DFT results

FeInGaO4 (space group R3m) was studied in SevenNet-l3i5 (machine-learned potential) (remark: not the ground state), where its volume per atom equals 12.4 A^3/atom. rhombohedral CoZnO2 (space group R-3m, rhombohedral) (initial space group R-3m) was studied in rigid-ion Morse (force field) (remark: not the ground state), where its volume per atom equals 9.3 A^3/atom.